Computed values

Formula  Space group  Method  Number of electrons in occupied 2p states per O atom  Occupied O 2p band centre relative to the VBM [eV]
C18H12O6Si  P-1, triclinic  r2SCAN+rVV10  4.5  -3.43